Calculated properties

## Li2AuBi [F-43m], Mössbauer hyperfine parameters of 197Au
r²SCAN results
Mössbauer quadrupole splitting of gold: 0.00 mm/s

## MgAuBi [F-43m], Mössbauer hyperfine parameters of 197Au
r2SCAN+rVV10 results
Mössbauer quadrupole splitting of gold: 0.00 mm/s

## MgAuAs [F-43m], Mössbauer hyperfine parameters of 197Au
r²SCAN results
Mössbauer quadrupole splitting of gold: 0.00 mm/s

## Pt3Au [Pm-3m], Mössbauer hyperfine parameters of 197Au
r²SCAN results
Mössbauer quadrupole splitting of gold: 0.00 mm/s

## CaMgAuZn [F-43m], Mössbauer hyperfine parameters of 197Au
r²SCAN results
Mössbauer quadrupole splitting of gold: 0.00 mm/s

## potassium auride (KAu) [Pm-3m], Mössbauer hyperfine parameters of 197Au
r²SCAN results
Mössbauer quadrupole splitting of gold: 0.00 mm/s

## Ca12AuZn6 [Im-3], Mössbauer hyperfine parameters of 197Au
r²SCAN results
Mössbauer quadrupole splitting of gold: 0.00 mm/s

## CaAgAuIn [F-43m], Mössbauer hyperfine parameters of 197Au
r²SCAN results
Mössbauer quadrupole splitting of gold: 0.00 mm/s